Crystal, System, Method, Remark, Result
"disordered RuO2 layer on Ru(0001), with 3.8 OH per nm² (a model of ruthenium's native oxide)", "reaction [C4H11O3P]* + Ru(tmm)(CO)3 → [C4H11O3P]Ru(tmm)(CO)2* + CO (Ru(tmm)(CO)3 = tricarbonyl(trimethylenemethane)ruthenium) at a full inhibitor layer of butylphosphonic acid (bound by BuPO3H2 + OH* → PC4H10O3* + H2O; 3.8 per nm²), 1.57 nm² cell", r2SCAN+rVV10, one patch of a glass that a learned potential made, reacting Ru-O distance at the transition state 2.69 angstrom; reacting Ru-C distance at the transition state 2.93 angstrom
clean (100)-oriented TiN surface, "reaction RuO4 → RuO3* + O* at a full inhibitor layer of diethyl sulfide (bound by Et2S → C2H5S* + C2H5*; 2.2 per nm²), 1.78 nm² cell", r2SCAN+rVV10, an unconfirmed saddle; other bonds change too, reacting Ru-O distance at the transition state 3.08 angstrom; reacting O-Ti distance at the transition state 1.73 angstrom
amorphous Ta2O5 with 4.7 OH per nm², "reaction [C4H10O3P]* + Ru(tmm)(CO)3 → [C4H10O3P]Ru(tmm)(CO)2* + CO (Ru(tmm)(CO)3 = tricarbonyl(trimethylenemethane)ruthenium) at a full inhibitor layer of butylphosphonic acid (bound by BuPO3H2 + OH* → PC4H10O3* + H2O; 4.7 per nm²), less one molecule per cell,, 1.27 nm² cell", r2SCAN+rVV10, an unconfirmed saddle; one patch of a glass that a learned potential made; the reference layer relaxed to a lower form; the slab has a lower form, reacting Ru-O distance at the transition state 2.66 angstrom; reacting Ru-C distance at the transition state 2.65 angstrom
OH-terminated amorphous SiO2 (4.1 OH nm⁻²), "reaction RuCpEt(CO)2 → Ru(C5H5)Et(CO)* + CO (RuCpEt(CO)2 = dicarbonyl(cyclopentadienyl)(ethyl)ruthenium) at a full inhibitor layer of acetic acid (bound by AcOH + OH* → C2H3O2* + H2O; 3.4 per nm²), 1.45 nm² cell", r2SCAN+rVV10, an unconfirmed saddle; one patch of a glass that a learned potential made; the slab has a lower form, reacting Ru-O distance at the transition state 3.27 angstrom; reacting Ru-C distance at the transition state 3.51 angstrom
pristine amorphous HfO2, "reaction Ru(tmm)(CO)3 → Ru(tmm)(CO)2* + CO (Ru(tmm)(CO)3 = tricarbonyl(trimethylenemethane)ruthenium) at a full inhibitor layer of aniline (bound by aniline → C6H6N* + H*; 1.7 per nm²), 1.19 nm² cell", r2SCAN+rVV10, an unconfirmed saddle; one patch of a glass that a learned potential made, reacting Ru-O distance at the transition state 2.64 angstrom; reacting Ru-C distance at the transition state 2.59 angstrom